Q: What does r²SCAN give for BaAu2Si2 (Fddd)?
A: The N(EF) is 0.29 per eV per atom.

Q: What does r²SCAN give for Zn4CuPtLa2 (#38)?
A: The average La Bader charge is 1.40 e, the average Pt Bader charge is -1.42 e, the average Cu Bader charge is -0.66 e and the average Zn Bader charge is -0.18 e.

Task: estimate the r²SCAN result for ReCdO4Cl (#12).
Answer: me* 4.60 m_0

Task: estimate the r2SCAN+rVV10 result for Sr2OBr2 (#72).
Answer: absolute value of eQV_zz/h at the oxygen nucleus 0.940 MHz, highest nuclear quadrupole resonance frequency of oxygen 0.259 MHz, Vzz(Br) 4.77 ×10²¹ V/m², EFG asymmetry parameter η at the Br site 0.04, absolute value of eQV_zz/h at the bromine nucleus 35.6 MHz and highest nuclear quadrupole resonance frequency of bromine 17.8 MHz

Task: estimate the r²SCAN result for MgAu4Zn2Al (R-3m).
Answer: interband imaginary permittivity ε″ at 3 eV 5.9 and interband imaginary permittivity ε″ at 5 eV 2.9

Q: What does r2SCAN+rVV10 shifted to the HSE06 gap give for SnMg2CaCl8 (#10)?
A: The n∞ is 1.86, the electronic contribution to the dielectric constant is 3.45, the refractive index n (λ = 589 nm) is 1.91, the long-wavelength birefringence is 0.018, the birefringence value (Δn) at λ = 589 nm is 0.021 and the Vd is 24.

Task: estimate the r2SCAN+U+rVV10 result for Au2MnCl8 (#15).
Answer: heat of formation -0.74 eV atom⁻¹

Task: estimate the r²SCAN result for PbTl3K3O8 (#166).
Answer: Vzz(Pb) 11.6 ×10²¹ V/m² and EFG asymmetry parameter η at the Pb site 0.00

Q: What does r²SCAN give for NbMoAs4 (Cm)?
A: The K0 is 140 GPa.

Q: What does r2SCAN+U give for VTiCrO6 (#102)?
A: The per-atom electron population of the occupied Cr(3d) states is 4.0, the occupied Cr 3d band center relative to the valence band maximum is -2.53 eV, the per-atom electron population of the occupied Ti(3d) states is 1.9, the occupied Ti 3d band center relative to the valence band maximum is -4.25 eV, the per-atom electron population of the occupied V(3d) states is 2.8 and the occupied V 3d band center relative to the valence band maximum is -4.65 eV.

Task: estimate the r²SCAN result for Ga5ZnSc2 (#55).
Answer: average Sc Bader charge 1.40 e, average Zn Bader charge -0.27 e and average Ga Bader charge -0.51 e

Q: What does HSE06 give for Ti2LiCl6 (#12)?
A: The calculated min. direct gap is 1.21 eV.